First-principles data

When nickel on the magnesium site (Ni$_{Mg}$) in chalcopyrite MgSiP$_{2}$ (No. 122) (1 of 8 replaced) is calculated with HSE06, the lattice constant a is 5.695 Å, the c-axis lattice parameter is 9.985 Å, the average of the 4 shortest interatomic distances from the doping site is 2.308 Å and the ΔV/V (per-atom volumes) is -2.678 %.
We ran r2SCAN on the (0001) surface of Sc$_{4}$IrNi$_{2}$ (No. 166) (14.4 Å thick) and found that its mean distance to the closest neighbouring atom is 2.678 Å, its distance between the top and bottom atomic planes of the slab is 12.65 Å and its shortest interatomic distance is 2.650 Å.
When Ba2Cu3AgO4 (C2/m) is calculated with MACE-MPA-0 (machine-learned potential), the Voigt–Reuss–Hill shear modulus is 16.77 GPa, the isotropic Young's modulus in the Voigt–Reuss–Hill (VRH) scheme is 45.99 GPa, the Γ-point frequency of the computational cell's topmost phonon branch is 564.4 1/cm, the ΔE$_{mix}$ vs. I41/amd BaCu$_{2}$O$_{2}$ and I41/amd BaAg$_{2}$O$_{2}$ is -2.005 meV atom⁻¹, the Poisson's ratio from the Hill-averaged bulk and shear moduli is 0.371 and the polycrystalline longitudinal elastic wave velocity v$_{l}$ is 3.688 km s⁻¹.
We ran HSE12s on the (110) surface of Sc$_{5}$RhAu$_{4}$ (No. 123) (4.7 Å thick) and found that its density of states N(E) averaged over approximately E$_{F}$ ± 0.2 eV is 0.651 states/eV per atom.
We ran PBEsol on Mg$_{2}$AuSn (No. 123) and found that its E$_{f}$ is -0.39 eV atom⁻¹.
We ran BLYP+D3 on germanium on the tin site (Ge$_{Sn}$) in K$_{2}$PbSn$_{2}$Se$_{4}$ (No. 12) (1 of 12 replaced) (remark: doubtful: it includes the strain energy of another functional's geometry) and found that its substitutional energy is 0.32 eV.
We ran LDA on the (11-20) surface of LiBa$_{2}$CuP$_{2}$ (No. 187) (8.6 Å thick) (remark: doubtful: it includes the strain energy of another functional's geometry) and found that its E$_{surf}$ is 0.77 J/m2.
We ran SOGGA on MoPt$_{2}$Cu (No. 123) and found that its density of states N(E) averaged over approximately E$_{F}$ ± 0.2 eV is 0.553 states/eV per atom and its Fermi-surface average of v$_{F}$ is 5.223 10⁵ m/s.
When a neutral Al-on-P antisite in NaAlPO4F (C2/c) (48-atom cell) is calculated with TM, the total spin moment per cell is 2 Bohr magnetons and the max. atomic spin moment m$_{s}$ is 0.567 Bohr magnetons.
When the (11-20) surface of In$_{4}$P$_{2}$AsSb (No. 156) (4.3 Å thick) is calculated with HISS, the valence band maximum below the vacuum level is 5.98 eV.
We ran AM05 on a neutral Bi-on-Cr antisite in BiCrF6 (R-3) (32-atom cell) and found that its total spin moment per cell is 9 Bohr magnetons and its max. atomic spin moment m$_{s}$ is 2.741 Bohr magnetons.
We ran SevenNet-0 (machine-learned potential) on BaCaPb (No. 129) (remark: doubtful: it relaxed to a cell whose proportions differ from the given one's by over 8%) and found that its elastic stiffness coefficient c$_{44}$ is 9.80 GPa, its Poisson's ratio from the Hill-averaged bulk and shear moduli is 0.336, its polycrystalline longitudinal elastic wave velocity v$_{l}$ is 2.680 km s⁻¹, its aggregate shear-wave velocity V$_{S}$ is 1.331 km s⁻¹ and its Debye temperature (elastic) is 129.6 K.